First-principles data

When Na2AgTl3S6 (space group C2/m) (+2.25% biaxial strain in the (001) plane, other dimensions held) is calculated with HSE06, the calculated direct gap E$_{g}$,dir is 1.123 eV, the ΔE vs. the undeformed cell is 8.054 meV/atom and the average in-plane stress (tensile positive) is 2.512 GPa. We ran HSE06+D3 on C$_{2}$H$_{10}$BN (space group P2$_{1}$/c, no. 14) (under an applied pressure of 1.5 GPa) and found that its calculated direct gap E$_{g}$,dir is 8.019 eV. We ran HSE06+D3 on ClGaS (space group Amm2, no. 38) ((001) plane strained biaxially by -0.75%) and found that its calculated direct gap E$_{g}$,dir is 4.242 eV, its hole eff. mass (directional harmonic avg.) is 1.827 m0, its ΔE vs. the undeformed cell is 1.331 meV/atom and its average in-plane stress (tensile positive) is -0.510 GPa. We ran mTASK on silver tantalate (space group Pm$\bar{3}$m, no. 221) and found that its calculated direct gap E$_{g}$,dir is 3.092 eV.